| compound | symmetry | case | functional | remark | only stable charge state q [e] |
|---|---|---|---|---|---|
| rhombohedral Bi₂Te₃ | - | Pd in an interstitial position (Pdᵢ) | HSE06 | a lower state may be missing; a further charge may be stable; this method missed its lab check | 0.00 |
| monoclinic BiSbTe₃ | P2/m | Rh-on-Sb substitution (Rh_{Sb}), atomically ordered alloy | DD-RSH-CAM | this method missed its lab check | 0.00 |